PBEsol+U predicts that ordered Ba<sub>0.5</sub>Sr<sub>0.5</sub>Zr<sub>0.5</sub>Ti<sub>0.5</sub>O<sub>3</sub> (F-43m, cubic) (remark: doubtful: it includes the strain energy of another functional's geometry) has a mixing enthalpy with respect to R3m BaSrTi<sub>2</sub>O<sub>6</sub> and R3m BaSrZr<sub>2</sub>O<sub>6</sub> of -7.093 meV per atom.